## V6Ga2H (space group P-4m2)
r2SCAN meta-GGA results
mass per unit volume: 6.48 g cm⁻³
energy relative to competing phases: 25 meV per atom
cohesive energy (E_coh): 4.27 eV atom⁻¹
DOS at E_F: 0.71 per eV per atom